{"formula": "KNbSe₂ (potassium niobium selenide)", "sg": "P6₃/mmc", "xc": "HSEsol", "ΔHf [eV per atom]": -1.20}
{"formula": "FeCl3", "sg": "R-3c", "xc": "r2SCAN+U", "ΔHf [eV per atom]": -0.96, "measured": "FeCl3 (molysite, R-3): formation enthalpy = -399.5 kJ/mol (298.15 K)"}
{"formula": "Ir₃SbS₄", "sg": "Cc", "xc": "r2SCAN+rVV10", "ΔHf [eV per atom]": -0.46}
{"formula": "As3POS5", "sg": "Cm", "xc": "r2SCAN+D4", "ΔHf [eV per atom]": -0.42}
{"formula": "Ni₂TeSe", "sg": "P6̄m2", "xc": "r2SCAN", "ΔHf [eV per atom]": -0.21}
{"formula": "LaMnGe (lanthanum manganese germanide)", "sg": "P4/nmm", "xc": "r2SCAN", "ΔHf [eV per atom]": -0.68}
{"formula": "BaLaPS", "sg": "Pnma", "xc": "r2SCAN+rVV10", "ΔHf [eV per atom]": -1.94}
{"formula": "Ag₄SO₄", "sg": "I4̄2m", "xc": "r2SCAN", "ΔHf [eV per atom]": -0.72}
{"formula": "indium(I) chloride (InCl)", "sg": "R3", "xc": "r2SCAN+rVV10", "ΔHf [eV per atom]": -0.99, "measured": "InCl (II): formation enthalpy = -44.5 kcal/mol, or -0.965 eV/atom (298 K)"}
{"formula": "Sr₂LaSbO₆", "sg": "R3̄", "xc": "r2SCANh", "ΔHf [eV per atom]": -2.85}
{"formula": "ThTi₂N₄ (thorium titanium nitride)", "sg": "P2₁/m", "xc": "r2SCAN", "ΔHf [eV per atom]": -1.72}
{"formula": "Cs₃Ag₃Sb₂ (cesium silver antimonide)", "sg": "R3̄m", "xc": "HSE06", "ΔHf [eV per atom]": -0.41}
{"formula": "KPbVO4", "sg": "P-1", "xc": "r2SCAN", "ΔHf [eV per atom]": -2.21}
{"formula": "TiWGeC", "sg": "P6₃mc", "xc": "r2SCAN", "ΔHf [eV per atom]": -0.45}
{"formula": "(C₂H₆O)₂(Br₂)", "sg": "C2", "xc": "r2SCAN+D4", "ΔHf [eV per atom]": -0.36}
{"formula": "Sr₂ScAlO₅ (strontium scandium aluminum oxide)", "sg": "Ima2", "xc": "r2SCAN", "ΔHf [eV per atom]": -3.40}
{"formula": "cesium tin fluoride (CsSnF₃)", "sg": "R3m", "xc": "HSE06+D3", "ΔHf [eV per atom]": -2.58}
{"formula": "MnVO₃ (manganese vanadium oxide)", "sg": "R3̄", "xc": "r2SCAN", "ΔHf [eV per atom]": -2.40}
{"formula": "beryllium fluoride (BeF₂)", "sg": "P3₁21", "xc": "PBE", "ΔHf [eV per atom]": -3.25, "measured": "BeF2 (phase not stated): formation enthalpy = -1026.8 kJ/mol (298 K)"}
{"formula": "Rb₂BaSnTe₄ (rubidium barium tin telluride)", "sg": "I4̄2m", "xc": "r2SCAN+rVV10", "ΔHf [eV per atom]": -1.15}
{"formula": "sodium sulphide (Na₂S)", "sg": "P6̄2m", "xc": "r2SCAN+rVV10", "ΔHf [eV per atom]": -1.24, "measured": "Na2S (Fm-3m): formation enthalpy = -364.8 kJ/mol (298 K)"}
{"formula": "intermetallic Os₅Ir₇", "sg": "R3̄", "case": "spin polarisation off", "xc": "r2SCAN", "ΔHf [eV per atom]": 0.03}
{"formula": "LuFe4Ge2", "sg": "Pnnm", "case": "no spin", "xc": "r2SCAN", "ΔHf [eV per atom]": 0.08}
{"formula": "SbSeBr", "sg": "Pnma", "xc": "r2SCAN+D4", "ΔHf [eV per atom]": -0.49}